DFT (r2SCAN) gives Al$_4$In$_2$N$_5$P (P3m1) a cell volume per atom of 13.5 Å³ per atom.
PBEsol+SOC gives Pt3Ni2Au (P4/mmm) a net spin moment of 0.30 Bohr magnetons per atom.
PET-OMat-S (machine-learned potential) predicts that ordered Al$_{0.5}$In$_{0.5}$GaNAs (Pm) (under biaxial strain of +4.5% in the (001) plane, other dimensions fixed) has a strain energy per atom of 44.96 meV per atom and an average in-plane normal stress (+ tensile, − compressive) of 8.143 GPa.
DFT-PBEsol predicts that Al$_8$PtNi$_3$ (Pm$\bar{3}$m) has a cell volume per atom of 15.4 Å³ per atom.
RPA@r2SCAN gives LaAu2Al (R-3m) a formation energy per atom of -0.65 eV per atom.
In experiments on WSe2 (P63/mmc) at ambient pressure, the electron mobility is 100 cm²/(V s). In experiments on WSe2 (layered dichalcogenide, P63/mmc) at ambient pressure, the electron mobility is 100 cm²/(V s) (in the basal plane, approximate). PBEsol on HSE06 bands + spin-orbit coupling gives 2H-tungsten(IV) selenide (external pressure of 3 GPa) (remark: doubtful) an orientation-averaged electron mobility at 300 K of 280.4 cm²/(V s), a μ$_e$,ab (300 K) of 270.1 cm²/(V s) and a μ$_n$ (∥ c, T = 300 K) of 301.0 cm²/(V s).
hybrid DFT (HSE06) gives Sn$_2$Au (Pnnm) (+3% biaxial strain parallel to (010)) a minimum optical phonon frequency ω$_{min}$ at the Γ point (imaginary modes negative) of 41.35 1/cm.
DFT (r2SCAN) gives ScLuRb$_2$S$_4$ (P2/m) (remark: doubtful) an electron band mass of 0.66 m_e.
DFT (r2SCAN) predicts that V$_2$Ag$_2$MgBaO$_8$ (P$\bar{3}$) ([1$\bar{1}$00] axis strained by +2.25%, remaining dimensions unchanged) has a computed E$_g$ (direct) of 3.256 eV.
DFT-PBEsol predicts that Cu$_2$MgGeTe$_3$Se (Cm) has a minimum optical phonon frequency ω$_{min}$ at the Γ point (imaginary modes negative) of 43.46 1/cm.
In the lab, CuInS2 (I-42d) shows a band gap of 1.5 eV (chalcopyrite, 298 K). B3LYP gives roquesite (copper indium disulfide) a computed E$_g$ (direct) of 1.427 eV.
MACE-MPA-0 (machine-learned potential) gives VTaGe (P$\bar{6}$2m) (remark: without LO-TO splitting) an ω$_{max}$(Γ) of 297 1/cm.
DFT (r2SCAN) predicts that M-yttrium orthotantalate (C2/c) (+3% uniaxial strain parallel to [100]) has a minimum optical phonon frequency ω$_{min}$ at the Γ point (imaginary modes negative) of 97.82 1/cm.
DFT (LDA) predicts that PtIn4 (Pm-3m) has an electronic density of states near the Fermi level (within about 0.2 eV) of 0.589 states/eV per atom.
DFT-PBEsol predicts that AlCuNiSc (F$\bar{4}$3m) has a cell volume per atom of 13.9 Å³ per atom.
SCAN+rVV10 predicts that Rh$_3$Ru (P4/mmm) has an electronic density of states near the Fermi level (within about 0.2 eV) of 1.162 states/eV per atom and a mean Fermi velocity ⟨v$_F$⟩ of 5.062 10⁵ m/s.
HISS predicts that ordered GeS$_{0.25}$Se$_{0.5}$Te$_{0.25}$ (C2/m) (remark: doubtful) has a reciprocal of the direction-averaged inverse hole effective mass of 0.053 m_e.
PET-MAD-S 1.6 (machine-learned potential) gives GaKRbF$_5$ (Pmmm) a cell volume per atom of 17.7 Å³ per atom.
DFT-PBEsol predicts that Cd2Zn3S4Se (I-4m2) has a formation energy per atom of -0.71 eV per atom.
DFT (r2SCAN) predicts that SnMg$_6$O$_8$ (Fm$\bar{3}$m) (remark: doubtful) has a reciprocal of the direction-averaged inverse hole effective mass of 1.602 m_e.
hybrid DFT (HSE06) predicts that CdSr$_2$O$_3$ (Immm) has a computed E$_{gap}$ of 3.22 eV.
DFT-PBEsol predicts that NiSc$_2$Mg$_2$ (Fmmm) has an electronic density of states near the Fermi level (within about 0.4 eV) of 0.702 states/eV per atom and a highest Γ-point phonon frequency of the simulation cell of 267.7 1/cm.
DFT-PBEsol gives MgCdZn2O4 (Cmmm) a longest center-to-vertex distance in the Mg coordination polyhedron of 2.092 Å.
DFT-PBEsol gives AlGa$_3$In$_3$As$_7$ (R3m) (lattice fixed to that of In$_3$Ga$_3$AlSb$_7$) a minimum optical phonon frequency ω$_{min}$ at the Γ point (imaginary modes negative) of 27.12 1/cm.